| Crystal | Symmetry | Case | Theory | Result |
|---|---|---|---|---|
| orthorhombic Al$_7$GaN$_8$ | No. 65 | - | PBEsol | calculated band gap 3.38 eV |
| trigonal GeSSe | No. 156 | - | LDA | elastic constant C44 13.15 GPa |
| K3Cl2Br | P-3m1 | +1% biaxial strain in the (0001) plane | PBE | calculated band gap 4.50 eV |
| monoclinic Ga$_2$In$_3$As$_2$Sb$_3$ | No. 8 | +1.5% strain applied along the [100] axis | PBEsol | volume 29.7 Å³ per atom |